Formula; Symmetry; System; Method; Remark; Residual resistivity in the dilute limit (averaged over directions) [μΩ cm per at.%]
RhSi; Pnma; added P atom, having taken the site of one Si, which it pushed off; RPBE + defect scattering theory; "not checked against measurements; only the initial slope, as a whole at.% may add far less; less reliable, as a host atom has left its site; may depend on the cell's size; probably only metastable against splitting into two defects; may not be converged with the cell's size"; 221